crystal	case	method	remark	out-of-plane polarisation at the film centre normalised to the bulk value [%]
wurtzite ZnO(0001) film sandwiched between Zr-terminated ZrN(111) electrodes under short-circuit conditions	B1-phase ZrN strained in plane to the film's lattice parameters, 8 cation layers in the film, monodomain	r²SCAN+rVV10	not checked against measurements; an interface reacted; a band edge is near the Fermi level in r2SCAN+rVV10, so carriers may spill into the film	99
a shorted capacitor of wurtzite Al0.67Sc0.33N (0001) between Ti-ended TiN(111) electrodes	8 cation planes thick, ordered alloy with zigzag chains of the rarer cation, rock-salt TiN strained to fit the film, abrupt single-domain model, with W in place of the metal of the electrode's first plane at its top interface, polarized away from the top interface	r²SCAN+rVV10	not checked against measurements; the electrode is strained by up to 5.6%; an electrode reconstructed	105